Simulation summary

bare W(110) versus amorphous Si3N4 with 4.3 NH2 and 4.3 NH per nm², initial uptake of tetrakis(dimethylamido)hafnium after the inhibitor CF3COOH (100 Pa; a full layer wherever it stays), precursor at 10 Pa by transition-state theory on r2SCAN+rVV10 (no better than guessing on published processes) (remark: this method missed its lab check on sticking probabilities; first steps on ideal surfaces, not a film's selectivity; one patch of a glass that a learned potential made; the slab has a lower form; this approach missed its lab check on selectivity; uptake on Si3N4 is rough; uptake on W(110) is rough) → log10 of the uptake rate on W(110) over that on Si3N4 (150 °C) 17.3, log10 of the uptake rate on W(110) over that on Si3N4 (250 °C) 15.9, log10 of the uptake rate on W(110) over that on Si3N4 (350 °C) 14.9